{"formula": "CaBi", "sg": "P6_3/mmc, no. 194", "xc": "r²SCAN+rVV10", "free-carrier plasma frequency [eV]": 4.68, "RMS Fermi velocity [×10⁵ m/s]": 10.5, "ρ·λ [×10⁻¹⁶ Ω m²]": 27.7, "minimum plasma frequency [eV]": 1.57, "highest plasma frequency ω_p in any direction [eV]": 7.80, "ρ × λ (best axis) [×10⁻¹⁶ Ω m²]": 11.5}
{"formula": "La2CrNi3As4", "sg": "P-4m2", "xc": "r²SCAN", "free-carrier plasma frequency [eV]": 3.06, "RMS Fermi velocity [×10⁵ m/s]": 3.94, "ρ·λ [×10⁻¹⁶ Ω m²]": 23.3, "minimum plasma frequency [eV]": 2.20, "highest plasma frequency ω_p in any direction [eV]": 3.41, "ρ × λ (best axis) [×10⁻¹⁶ Ω m²]": 18.5}